Calculated properties

| crystal | symmetry | case | functional | remark | result |
|---|---|---|---|---|---|
| MgNa2SiSe4 | No. 121 | on the lattice of MgAg2SiSe4 | PBEsol | - | mean distance to the nearest neighbour 2.391 Å; mean distance from the Na site to its 4 nearest neighbours 2.645 Å |
| alpha-tungstia | No. 129 | +1.5% shear strain between [001] and [100] | HSE06 | doubtful: two programs disagree under PBEsol | mean distance to the nearest neighbour 1.816 Å; shortest distance from W to its first shell of neighbours 1.740 Å; longest distance from W to its first shell of neighbours 2.215 Å |
| Ag2AsOF5 | Imm2 | +2% biaxial strain in the (001) plane, other dimensions held | HSE06 | - | mean distance to the nearest neighbour 1.864 Å; shortest distance from F to its first shell of neighbours 1.769 Å; longest distance from F to its first shell of neighbours 1.816 Å |
| WNI | - | freestanding sheet | PBEsol | - | mean distance to the nearest neighbour 2.373 Å; height between the outermost atoms 5.428 Å; lattice constant a 3.547 Å; mean distance from the W site to its 4 nearest neighbours 2.044 Å |
| GST-124 (GeSb2Te4) | No. 160 | +1.5% shear strain between [1-100] and [0001] | r2SCAN+rVV10 | - | mean distance to the nearest neighbour 2.965 Å; shortest distance from Ge to its first shell of neighbours 2.816 Å; longest distance from Ge to its first shell of neighbours 2.816 Å |
| 4H-gallium monoselenide | - | +2.4% shear strain between [11-20] and [0001] | HSE06+D3 | - | mean distance to the nearest neighbour 2.453 Å; shortest distance from Se to its first shell of neighbours 2.457 Å; longest distance from Se to its first shell of neighbours 2.459 Å |
| CoPtAgAl3 | No. 139 | on the lattice of CoNiAgAl3 | r2SCAN | - | mean distance to the nearest neighbour 2.519 Å; mean distance from the Pt site to its 8 nearest neighbours 2.514 Å |
| TaNbC2 | P3m1 | on the lattice of TaNbN2 | r2SCAN | - | mean distance to the nearest neighbour 2.044 Å; mean distance from the C site to its 4 nearest neighbours 2.058 Å |